Calculated properties

## scandium hafnium silicide (ScHf2Si2) [#127], (100) facet, 3.5 Å film
r2SCAN meta-GGA results
average nearest-neighbour interatomic distance: 2.596 angstrom
extent of the slab's atomic coordinates along the surface normal: 2.151 angstrom
shortest interatomic distance: 2.413 angstrom